Simulation summary

Within DFT (r2SCAN), W$_{2}$IrB$_{2}$ (tungsten iridium boride) (#71) is found to have a bulk elastic modulus of 355 GPa.

Rh$_{3}$Ge$_{2}$ (rhodium germanide) (#63) was studied in DFT-PBEsol, where its net magnetic moment μ equals 0.00 μB/atom.